Calculated properties

Calculations on Cd at the Mg position (CdMg) in cubic ordered Mg0.5Zn0.5Ag (Fm-3m, no. 225) (site fraction 1/8) with r²SCAN yield an a-axis length of 6.433 Å, a mean dopant-site bond length (CN = 8) of 2.811 Å and a per-atom volume change ΔV/V0 of 0.531 %.
Calculations on Se at the Ir position (SeIr) in rutile-type IrO2 (25% Se substitution) with r²SCAN yield a near-Fermi-level density of states (DOS, window half-width ≈ 0.4 eV) of 0.443 states/eV per atom.
Calculations on β-Mn3Al9Si with vdW-DF2 (remark: doubtful: the moment doesn't fit the electron count, so bands are partly filled on this k-mesh) yield a maximum local spin moment of 1.129 Bohr magnetons.
With PBEsol, we obtain for the (110) surface of MnCo3Ga4 (P4/mmm) (7.9 Å film) a near-Fermi-level density of states (DOS, window half-width ≈ 0.2 eV) of 0.801 states/eV per atom, a spin polarization ratio near the Fermi energy of -5.79 % and a maximum local spin moment of 3.109 Bohr magnetons.